Compound, Symmetry, Functional, r2SCAN electron mean free path at 300 K [nm]
B1 Y1, R3̄m, "phonons alone in r2SCAN, at 300 K", 3.1
Au2 Ca1 Na2, P4₂/mnm, "phonons alone in r2SCAN, at 300 K", 11.4
Ge1 H3 Tb2, Cmcm, "phonons alone in r2SCAN, at 300 K", 7.0
Y2PaRu2, C2/c, "phonons alone in r2SCAN, at 300 K", 1.0
Sc8N7, Fm-3m, "phonons alone in r2SCAN, at 300 K", 14.5
Ag4 Mg1, I4/m, "phonons alone in r2SCAN, at 300 K", 31.7
Ca1 Ni2 Si2, I4/mmm, "phonons alone in r2SCAN, at 300 K", 7.9
HfZrN2, P4/mmm, "phonons alone in r2SCAN, at 300 K", 4.6
DyCu2Al3, P6/mmm, "phonons alone in r2SCAN, at 300 K", 14.0
CaLuAlSi2, Pnma, "phonons alone in r2SCAN, at 300 K", 13.3
La2RhIrB2, P21, "phonons alone in r2SCAN, at 300 K", 5.7
Li2BC9, Amm2, "phonons alone in r2SCAN, at 300 K", 32.8
ScIrAl, Cmcm, "phonons alone in r2SCAN, at 300 K", 5.2
ScMgCu2, Fm-3m, "phonons alone in r2SCAN, at 300 K", 7.2
fluorite-type PtGa₂, Fm3̄m, "phonons alone in r2SCAN, at 300 K", 8.0
H1 Mo3 V2, I4̄m2, "phonons alone in r2SCAN, at 300 K", 12.9
ZrNb2C3, P-3m1, "phonons alone in r2SCAN, at 300 K", 4.0
K2 O2 Y1, P3̄m1, "phonons alone in r2SCAN, at 300 K", 133.8
Ca1 Mg1 Pd2 Sr1, Pnma, "phonons alone in r2SCAN, at 300 K", 9.2
Ni3 Pt1 Zn4, P4/mmm, "phonons alone in r2SCAN, at 300 K", 28.3
Ni2BeSi, Fm-3m, "phonons alone in r2SCAN, at 300 K", 10.9
Ge1 N3 Ti4, P6₃/mmc, "phonons alone in r2SCAN, at 300 K", 3.9
RbNb6S8, P-6, "phonons alone in r2SCAN, at 300 K", 3.3
B8 Sc1 Ti2 V1, Fmmm, "phonons alone in r2SCAN, at 300 K", 24.1